amorphous In-Ga oxide (In:Ga = 2:1), O atom (neighbours Ga at 1.92 Å (which has 5 O), In at 2.12 Å (6 O), In at 2.17 Å (5 O)), defect-free, quenched sample 7, 1 eV broadening, energy scale calibrated to ZnO's measured peak by r2SCAN with half a core hole (remark: not checked against measurements; a learned potential made the glass) => σ_peak (O K-edge absorption, 1st of 4 peaks) 1.08 Mb, σ_abs at O K-edge peak 2 of 4 0.79 Mb, O K-edge XANES intensity at the top of peak 3 of 4 (as a cross section) 1.08 Mb, cross section at the 4th of 4 maxima in the O K-edge XANES 0.47 Mb
c-silicon, pair made of substitutional C and Fe in an interstitial position, M_tot = 3 μ_B at q = +1, M_tot = 2 μ_B at q = 0, metastable state at q = 0 by HSE06 (remark: the pair isn't bound at some charges) => (+1/0) charge transition level above the VBM 1.02 eV, (+1/0) charge transition level below the CBM 0.13 eV
a-InGaZnO4 cooled at a rate of 270 × 10¹² K/s, O atom (neighbours Ga at 1.84 Å (which has 4 O), In at 2.10 Å (5 O), In at 2.13 Å (6 O)), defect-free, melt-quenched sample 8, broadened by 1 eV, energy scale aligned to the experimental peak of ZnO by r2SCAN with a full core hole (remark: not checked against measurements; a learned potential made the glass) => σ_peak (O K-edge absorption, 1st of 3 peaks) 1.00 Mb, σ_abs at O K-edge peak 2 of 3 0.62 Mb, O K-edge XANES intensity at the top of peak 3 of 3 (as a cross section) 0.69 Mb
Pr-substituted polar orthorhombic Hf0.5Zr0.5O2 with Pr on 6.25% of cation sites and 1.56% of the O sites vacant to compensate it, zero stress, single Hf15Zr15Pr2O63 SQS, single domain, axis 1 ∥ long axis, axis 3 ∥ P (fluorite reference) by LDA (remark: not checked against measurements) => elastic modulus C44 86 GPa, elastic modulus C55 84 GPa, elastic modulus C66 118 GPa
the aqueous cleavage of the Ge-F bond of Ge(OH)3-F by F⁻, 3 further explicit waters, etchant at 1 mol/L, associative path by ωB97M-V/C-PCM//B3LYP-D4 (remark: this method missed its lab check; the change with temperature is unreliable) => log10 of the reaction rate per bond in 1/s from the Eyring equation at 80 °C with 1 M etchant 7.8
clean GaN(10-10) surface, C atom (in C6H18HfN3; bonded to 3 H and N; one of 6 alike) of the adsorbed product of the step Hf(NMe2)4 → Hf(NMe2)3* + NMe2*, adsorbate coverage of 1.01 per nm² by HSE06 ΔSCF on r2SCAN+rVV10 geometries (remark: not checked against measurements; the product may have lower forms) => C 1s CLS referenced to C bonded to 3 H and N in free Hf(NMe2)4, average of 8 like atoms 0.41 eV
tetragonal tungsten disilicide (I4/mmm, #139), Re impurity, chemical potentials bounded by the elemental phases or spontaneous vacancy formation, competing compounds not considered by RPBE on r2SCAN geometries (remark: not checked against measurements; may not be converged with the cell's size; this route is in doubt) => activation energy for interstitial diffusion at equilibrium under W-rich conditions, referenced to the most stable site 8.87 eV, activation energy for interstitial diffusion at equilibrium under Si-rich conditions, referenced to the most stable site 9.78 eV
P-for-Ni substitution at the (111) twin interface in MnP-type NiSi, area per solute atom of 1.14 nm² by PBEsol (remark: not checked against measurements; the cut leaves faces that lie above the crystal's plain ones) => Rice-Wang embrittlement energy per solute atom, signed negative for embrittlers and positive for cohesion enhancers, solute not redistributed after cleavage -2.31 eV
tetragonal titanium trialuminide (I4/mmm, #139), V_Ti–He complex, He in 12-fold Al coordination by r2SCAN => closest He-Al contact 2.63 Å, He offset from the closest perfect-lattice Ti position (a vacancy) 0.00 Å
fluorinated monoclinic HfO2(-111), with 18.3 F per nm², after adding 6.1 HF per nm², one impact of a neutral 50 eV Ar atom, normal incidence (θ = 0°), target point 0.1 Å from the highest Hf atom, passing 1.11 Å from F 1.6 Å above the top and 1.72 Å from F 1.2 Å above the top, slab held at 0 K, depth below the uppermost host atom (negative values above it) by r2SCAN molecular dynamics (remark: the total energy wasn't well conserved; one trajectory, not a mean) => PE gain (t = 346.5 fs) 14.62 eV
wurtzite ZnO (P63mc), P on O's site, net spin 1 μB at charge 0 and 0 μB at charge -1 by DD-r2SCAN => ΔQ in the one-dimensional configuration coordinate diagram (0/-1) 2.54 amu^½ Å, largest atomic displacement between the 0 and -1 charge states 0.13 Å
HfO2/SiO2 on s-Si0.75Ge0.25(001) (pseudomorphic to Si), O atom (bonded to 2 Si at 1.61 to 1.64 Å with an angle of 132°; 4.2 Å from the defect's centre; 0.8 Å into the amorphous SiO2 from the Si0.75Ge0.25/SiO2 interface at the channel's upper face) at a Si vacancy with added 2 H (charge -1; spin moment 1 μB; 2.5 Å into the Si0.75Ge0.25 from the Si0.75Ge0.25/SiO2 interface at the channel's upper face) in a stack by PBEsol ΔSCF on HSE06 geometries (remark: atoms' shifts narrowly missed their lab check; one small model of the interface; the alloy is an ordered stand-in) => O 1s core-level shift in the initial-state approximation, with respect to the same atom in the absence of the defect -0.10 eV, final-state term of ΔEB(O 1s) relative to the same atom in the defect-free model 0.01 eV
bilayer of BiTeCl (Te-Bi-Cl from the bottom) in AbC BaC stacking, stacking notation starts at the bottom, capitals mark anions by rev-vdW-DF2 (remark: not checked against measurements) => potential step (top vacuum minus bottom vacuum) -1901.7 mV, interlayer C-mode frequency (rigid-layer approximation) 14.1 cm^-1, LB mode frequency (rigid-layer approximation) 22.7 cm^-1
reaction Ru(dmbd)(CO)3* → Ru(CO)3* + dmbd* on Ru(10-15) precovered with 5.9 O per nm², 1.69 nm² cell, dmbd: 2,3-dimethylbutadiene by rev-vdW-DF2 (remark: the layer rearranges into a higher form than its reference, and a lower one may exist; the search may have missed a lower arrangement of the layer; a lower path, on which other bonds change too, may exist; DFT didn't follow the whole path) => Ru-C bond length in the transition state (breaking bond) 3.02 Å, ν_imag of the transition state (magnitude, slab frozen) 36 cm^-1, net QTAIM charge on the adsorbate in the transition state -0.81 e, ZPVE correction to the forward barrier height -0.09 eV
gallium zinc oxide (amorphous, 1 Ga per 1 Zn), O atom (neighbours Ga at 1.82 Å (which has 4 O), Zn at 1.89 Å (3 O), Ga at 1.89 Å (4 O); 2.89 Å from the defect) at an O vacancy (charge +2; the missing O was bonded to 2 Ga and 2 Zn; nearest metals Ga at 1.9 Å, Zn at 2.2 Å, Zn at 2.3 Å, Ga at 3.3 Å and Zn at 3.6 Å), convolved with a 1 eV broadening function, energies calibrated on the observed peak of ZnO by r2SCAN with half a core hole (remark: such values missed their lab check; a learned potential made the glass; includes a lasting rearrangement of the glass) => O K-edge absorption onset at a cross section of 0.25 Mb 532.40 eV, spectral centroid Ec of the oxygen K-edge absorption in the range 528 to 548 eV 539.22 eV, photon energy hν of the single maximum in the O K-edge photoabsorption cross-section 537.2 eV
clean InP(110) surface, etch step XeF2(g) → 2 F (each on 1 In) + Xe (near the surface, with no covalent bond to it) (XeF2 breaking its Xe-F bond), lateral cell area of 1.47 nm² by rev-vdW-DF2//r2SCAN+rVV10 (remark: not checked against measurements) => activation barrier relative to the adsorbed state 0.00 eV, transition-state energy relative to the separated reactants -0.59 eV, reverse activation energy 2.70 eV